Q: What does r2SCAN + T-matrix and Boltzmann transport give for Al-site vanadium in α-Al2O3 (q = -1, S = 3/2, without phonon–carrier scattering, orientational average) (remark: this method missed its lab check on dopants that give free carriers; the defect's scattering is probably a little low; leaves out scattering by the defect's spin or reorientation)?
A: The lattice thermal conductivity at 300 K (1e17 defects/cm³) is 39.5 W/(m K), the lattice thermal conductivity at 300 K (1e18 defects/cm³) is 39.5 W/(m K), the lattice thermal conductivity at 300 K (1e19 defects/cm³) is 38.9 W/(m K), the lattice thermal conductivity at 300 K (1e20 defects/cm³) is 34.7 W/(m K) and the lattice thermal conductivity at 300 K (1e21 defects/cm³) is 22.2 W/(m K).

Q: What does HSE06 (partly with r2SCAN force constants) + T-matrix and Boltzmann transport give for Mg on Si's site in β-Si3N4 [P63/m] (charge -2, no free-carrier scattering, 1e20 defects/cm³, averaged over directions) (remark: the same calculation in r2SCAN missed its lab check on dopants that give free carriers; the defect's scattering is probably a little low; this method makes the pure crystal's conductivity far too high)?
A: The lattice thermal conductivity at 300 K (free paths limited by boundaries to 20 nm) is 18.0 W/(m K), the lattice thermal conductivity at 300 K (free paths limited by boundaries to 100 nm) is 35.7 W/(m K) and the lattice thermal conductivity at 300 K (free paths limited by boundaries to 1000 nm) is 67.3 W/(m K).

Task: estimate the HSE06 (partly with r2SCAN force constants) + T-matrix and Boltzmann transport result for Si-site Mo in 3C-SiC (defect conc. 1E20/cm³, zero charge, 2 unpaired e⁻) (remark: the same calculation in r2SCAN missed its lab check; leaves out scattering by the defect's spin or reorientation; may not be converged in the phonon mesh; from a small supercell, whose images affect the defect strongly).
Answer: lattice thermal conductivity at 300 K (with only the defect's mass change) 237 W/(m K) and lattice thermal conductivity at 300 K (with only the defect's force-constant change) 321 W/(m K)

Task: estimate the HSE06 (partly with r2SCAN force constants) + T-matrix and Boltzmann transport result for Fe on Ga's site in wurtzite GaN [P63mc] (charge +1, 4 unpaired electrons, no free-carrier scattering, 1e20 defects/cm³) (remark: the same calculation in r2SCAN missed its lab check on dopants that give free carriers; the defect's scattering is probably a little low; leaves out scattering by the defect's spin or reorientation; from a small supercell, whose images affect the defect strongly).
Answer: lattice thermal conductivity at 300 K (perpendicular to c) 153 W/(m K) and lattice thermal conductivity at 300 K (along c) 151 W/(m K)

Q: What does HSE06 (partly with r2SCAN force constants) + T-matrix and Boltzmann transport give for substitutional Ca in C [Fd-3m] (charge state -2, free-carrier scattering neglected, defect concentration 1 × 10²⁰ cm⁻³) (remark: the same calculation in r2SCAN missed its lab check on dopants that give free carriers; from a small supercell, whose images affect the defect strongly)?
A: The lattice thermal conductivity at 300 K (with only the defect's mass change) is 910 W/(m K) and the lattice thermal conductivity at 300 K (with only the defect's force-constant change) is 562 W/(m K).

Task: estimate the r2SCAN + T-matrix and Boltzmann transport result for Ga-site Sb in cubic GaAs (charge state +2, free-carrier scattering neglected, defect concentration 1 × 10²⁰ cm⁻³) (remark: this method missed its lab check on dopants that give free carriers; the change in the bonds probably reaches beyond the atoms calculated).
Answer: lattice thermal conductivity at 300 K (with only the defect's mass change) 35.0 W/(m K)

Task: estimate the r2SCAN + T-matrix and Boltzmann transport result for interstitial As in c-BN (+3 charge state, excluding phonon scattering by free carriers) (remark: this method missed its lab check on dopants that give free carriers; the defect's scattering is probably a little low).
Answer: lattice thermal conductivity at 300 K (1e17 defects/cm³) 808 W/(m K), lattice thermal conductivity at 300 K (1e18 defects/cm³) 757 W/(m K), lattice thermal conductivity at 300 K (1e19 defects/cm³) 537 W/(m K) and lattice thermal conductivity at 300 K (1e20 defects/cm³) 221 W/(m K)

Q: What does HSE06 (partly with r2SCAN force constants) + T-matrix and Boltzmann transport give for As on P's site in zinc-blende AlP [F-43m] (neutral, 1e20 defects/cm³) (remark: the same calculation in r2SCAN missed its lab check)?
A: The lattice thermal conductivity at 300 K (with only the defect's mass change) is 65.6 W/(m K) and the lattice thermal conductivity at 300 K (with only the defect's force-constant change) is 103 W/(m K).

Task: estimate the r2SCAN + T-matrix and Boltzmann transport result for Sb-site Si in zinc-blende AlSb (-1 charge state, excluding phonon scattering by free carriers) (remark: this method missed its lab check on dopants that give free carriers; the defect's scattering is probably a little low).
Answer: lattice thermal conductivity at 300 K (1e17 defects/cm³) 62.6 W/(m K), lattice thermal conductivity at 300 K (1e18 defects/cm³) 61.2 W/(m K), lattice thermal conductivity at 300 K (1e19 defects/cm³) 52.8 W/(m K), lattice thermal conductivity at 300 K (1e20 defects/cm³) 32.2 W/(m K) and lattice thermal conductivity at 300 K (1e21 defects/cm³) 12.7 W/(m K)

Task: estimate the PBEsol (partly with r2SCAN force constants) + T-matrix and Boltzmann transport result for In-site Ag in zinc-blende InP (charge state -2, free-carrier scattering neglected, defect concentration 1 × 10²⁰ cm⁻³) (remark: the same calculation in r2SCAN missed its lab check on dopants that give free carriers; the change in the bonds probably reaches beyond the atoms calculated).
Answer: lattice thermal conductivity at 300 K (with only the defect's mass change) 50.4 W/(m K)

Q: What does PBEsol (partly with r2SCAN force constants) + T-matrix and Boltzmann transport give for In-site Mg in bixbyite In2O3 [Ia-3] (C2 site of the In sublattice, net charge -1, 1x10^20 defects per cm^3, ignoring scattering by free electrons and holes) (remark: the same calculation in r2SCAN missed its lab check on dopants that give free carriers; the defect's scattering is probably a little low)?
A: The lattice thermal conductivity at 300 K (free paths limited by boundaries to 20 nm) is 3.44 W/(m K), the lattice thermal conductivity at 300 K (free paths limited by boundaries to 100 nm) is 5.76 W/(m K) and the lattice thermal conductivity at 300 K (free paths limited by boundaries to 1000 nm) is 9.71 W/(m K).

Q: What does PBEsol (partly with r2SCAN force constants) + T-matrix and Boltzmann transport give for Al-site Bi in wurtzite AlN [P6_3mc] (uncharged defects at 1E20/cm3, mean over crystal directions) (remark: the same calculation in r2SCAN missed its lab check)?
A: The lattice thermal conductivity at 300 K (with only the defect's mass change) is 109 W/(m K) and the lattice thermal conductivity at 300 K (with only the defect's force-constant change) is 126 W/(m K).

Task: estimate the PBEsol (partly with r2SCAN force constants) + T-matrix and Boltzmann transport result for interstitial H in ZnInGaO4 [R3m] (ordered approximant, 1e20 defects/cc, each with charge +1, excl. free-carrier scattering, directional avg.) (remark: the same calculation in r2SCAN missed its lab check on dopants that give free carriers; the defect's scattering is probably a little low; the real, disordered material conducts heat much less well; rough, as an atom is too loosely held to be harmonic).
Answer: lattice thermal conductivity at 300 K (with only the defect's force-constant change, as if it had no mass) 16.9 W/(m K)

Q: What does r2SCAN + T-matrix and Boltzmann transport give for Ge-site Nb in zinc-blende GeSi (ordered model, q = +1, Nb relaxed off-site, without phonon–carrier scattering) (remark: this method missed its lab check on dopants that give free carriers; the real, disordered material conducts heat much less well)?
A: The lattice thermal conductivity at 300 K (1e17 defects/cm³) is 127 W/(m K), the lattice thermal conductivity at 300 K (1e18 defects/cm³) is 123 W/(m K), the lattice thermal conductivity at 300 K (1e19 defects/cm³) is 97.4 W/(m K), the lattice thermal conductivity at 300 K (1e20 defects/cm³) is 44.8 W/(m K) and the lattice thermal conductivity at 300 K (1e21 defects/cm³) is 15.1 W/(m K).

Task: estimate the HSE06 (partly with r2SCAN force constants) + T-matrix and Boltzmann transport result for Mo on B's site in cubic BAs [F-43m] (charge +1, 2 unpaired electrons, no free-carrier scattering, 1e20 defects/cm³) (remark: the same calculation in r2SCAN missed its lab check on dopants that give free carriers; leaves out scattering by the defect's spin or reorientation; from a small supercell, whose images affect the defect strongly).
Answer: lattice thermal conductivity at 300 K (free paths limited by boundaries to 20 nm) 17.4 W/(m K), lattice thermal conductivity at 300 K (free paths limited by boundaries to 100 nm) 40.9 W/(m K) and lattice thermal conductivity at 300 K (free paths limited by boundaries to 1000 nm) 68.7 W/(m K)

Task: estimate the r2SCAN + T-matrix and Boltzmann transport result for Cl on As's site in zinc-blende InAs [F-43m] (charge +2, no free-carrier scattering) (remark: this method missed its lab check on dopants that give free carriers; the defect's scattering is probably a little low; the host's gap nearly or wholly closes in this functional).
Answer: lattice thermal conductivity at 300 K (1e17 defects/cm³) 24.1 W/(m K), lattice thermal conductivity at 300 K (1e18 defects/cm³) 23.5 W/(m K), lattice thermal conductivity at 300 K (1e19 defects/cm³) 19.5 W/(m K), lattice thermal conductivity at 300 K (1e20 defects/cm³) 10.9 W/(m K) and lattice thermal conductivity at 300 K (1e21 defects/cm³) 4.59 W/(m K)

Task: estimate the HSE06 (partly with r2SCAN force constants) + T-matrix and Boltzmann transport result for Mg-site Au in B1 MgO (charge state +1, 2 unpaired electrons, free-carrier scattering neglected, defect concentration 1 × 10²⁰ cm⁻³) (remark: the same calculation in r2SCAN missed its lab check on dopants that give free carriers; the defect's scattering is probably a little low; leaves out scattering by the defect's spin or reorientation).
Answer: lattice thermal conductivity at 300 K (free paths limited by boundaries to 20 nm) 16.6 W/(m K), lattice thermal conductivity at 300 K (free paths limited by boundaries to 100 nm) 24.8 W/(m K) and lattice thermal conductivity at 300 K (free paths limited by boundaries to 1000 nm) 31.1 W/(m K)

Q: What does HSE06 (partly with r2SCAN force constants) + T-matrix and Boltzmann transport give for substitutional S in diamond-cubic Ge (defect charge +1, spin moment 1 μB, phonon-electron scattering not included) (remark: the same calculation in r2SCAN missed its lab check on dopants that give free carriers; leaves out scattering by the defect's spin or reorientation; from a small supercell, whose images affect the defect strongly)?
A: The lattice thermal conductivity at 300 K (1e17 defects/cm³) is 66.3 W/(m K), the lattice thermal conductivity at 300 K (1e18 defects/cm³) is 65.1 W/(m K), the lattice thermal conductivity at 300 K (1e19 defects/cm³) is 56.7 W/(m K), the lattice thermal conductivity at 300 K (1e20 defects/cm³) is 33.3 W/(m K) and the lattice thermal conductivity at 300 K (1e21 defects/cm³) is 11.7 W/(m K).

Task: estimate the PBEsol (partly with r2SCAN force constants) + T-matrix and Boltzmann transport result for S on Si's site in diamond cubic Si [Fd-3m] (charge +1, 1 unpaired electron, no free-carrier scattering, 1e20 defects/cm³) (remark: the same calculation in r2SCAN missed its lab check on dopants that give free carriers; leaves out scattering by the defect's spin or reorientation; from a small supercell, whose images affect the defect strongly).
Answer: lattice thermal conductivity at 300 K (with only the defect's mass change) 130 W/(m K) and lattice thermal conductivity at 300 K (with only the defect's force-constant change) 72.0 W/(m K)

Task: estimate the PBEsol (partly with r2SCAN force constants) + T-matrix and Boltzmann transport result for As on Ga's site in alpha-Ga2O3 [R-3c] (neutral, 1e20 defects/cm³, averaged over directions) (remark: the same calculation in r2SCAN missed its lab check; may not be converged in the phonon mesh).
Answer: lattice thermal conductivity at 300 K (with only the defect's mass change) 15.2 W/(m K) and lattice thermal conductivity at 300 K (with only the defect's force-constant change) 14.2 W/(m K)

Task: estimate the r2SCAN + T-matrix and Boltzmann transport result for Zr-site Zn in monoclinic ZrO2 [P2_1/c] (q = -2, without scattering by free carriers, defect density 1e20 cm^-3, a < b < c setting) (remark: this method missed its lab check on dopants that give free carriers; the defect's scattering is probably a little low; the host's anharmonic force constants fit less well than usual).
Answer: lattice thermal conductivity at 300 K (along a) 8.40 W/(m K), lattice thermal conductivity at 300 K (along b) 9.66 W/(m K) and lattice thermal conductivity at 300 K (perpendicular to a and b) 7.60 W/(m K)

Task: estimate the HSE06 (partly with r2SCAN force constants) + T-matrix and Boltzmann transport result for Sn on Hf's site in monoclinic HfO2 [P21/c] (charge -2, no free-carrier scattering, 1e20 defects/cm³, averaged over directions) (remark: the same calculation in r2SCAN missed its lab check on dopants that give free carriers; the defect's scattering is probably a little low; the host's anharmonic force constants fit less well than usual).
Answer: lattice thermal conductivity at 300 K (free paths limited by boundaries to 20 nm) 4.71 W/(m K), lattice thermal conductivity at 300 K (free paths limited by boundaries to 100 nm) 7.03 W/(m K) and lattice thermal conductivity at 300 K (free paths limited by boundaries to 1000 nm) 9.64 W/(m K)

Q: What does r2SCAN + T-matrix and Boltzmann transport give for Al-site P in zinc-blende AlAs [F-43m] (neutral, defect concentration 1 × 10²⁰ cm⁻³) (remark: this method missed its lab check)?
A: The lattice thermal conductivity at 300 K (with only the defect's mass change) is 99.6 W/(m K) and the lattice thermal conductivity at 300 K (with only the defect's force-constant change) is 26.5 W/(m K).

Q: What does PBEsol (partly with r2SCAN force constants) + T-matrix and Boltzmann transport give for Sn-site Ge in rutile SnO2 [P4_2/mnm] (neutral, defect concentration 1 × 10²⁰ cm⁻³) (remark: the same calculation in r2SCAN missed its lab check)?
A: The lattice thermal conductivity at 300 K (perpendicular to c) is 30.3 W/(m K) and the lattice thermal conductivity at 300 K (along c) is 44.0 W/(m K).

Task: estimate the HSE06 (partly with r2SCAN force constants) + T-matrix and Boltzmann transport result for interstitial As in zinc-blende BP [F-43m] (charge -1, no free-carrier scattering) (remark: the same calculation in r2SCAN missed its lab check on dopants that give free carriers; rough, as it's largely extrapolated to long waves; from a small supercell, whose images affect the defect strongly).
Answer: lattice thermal conductivity at 300 K (1e21 defects/cm³) 45.9 W/(m K)

Task: estimate the r2SCAN + T-matrix and Boltzmann transport result for Ga-site Sn in zinc-blende GaSb (charge state +1, free-carrier scattering neglected, defect concentration 1 × 10²⁰ cm⁻³) (remark: this method missed its lab check on dopants that give free carriers).
Answer: lattice thermal conductivity at 300 K (with only the defect's mass change) 30.9 W/(m K)